First-principles data

orthorhombic LuIrGe [Pnma] / r2SCAN+rVV10 / mass density: 13.85 g/cm³ / signed distance to the hull of all other phases (positive above): -47 meV per atom / cohesion energy: 6.44 eV per atom / DOS at E_F: 0.27 per eV per atom
hexagonal SbAs [P63mc] / HSE06+D3 (remark: without LO-TO splitting) / top zone-centre optical mode: 265 cm-1
cubic Rb2GaAlF6 [Fm-3m] / r²SCAN / mean atomic volume: 16.1 Å³ per atom
RbAlTiO4 [P21] / r²SCAN / net spin moment: 0.00 μB/atom